| Compound | Space group | System | Method | Formation energy [eV] |
|---|---|---|---|---|
| potassium chloride KCl | Immm, orthorhombic | neutral K-site vacancy, -1% biaxial (110) strain, 32-atom supercell, Cl-rich conditions | r2SCAN | 1.39 |
| zirconium titanium oxide ZrTiO$_4$ | Pnc2, orthorhombic | neutral Ti-site vacancy, vs. pure elements, 24 atoms/cell | PBEsol | 15.77 |
| Bi$_2$Sb$_2$SeTe$_5$ | Cm, monoclinic | neutral Bi-on-Sb antisite defect (next to 6 Te), vs. pure elements, 30 atoms/cell | PET-OMat-S+D3(BJ) (machine-learned potential) | -0.23 |
| cesium yttrium oxide CsYO$_2$ | P6$_3$/mmc, hexagonal | neutral O-site vacancy, vs. pure elements, 32 atoms/cell | PBEsol | 6.58 |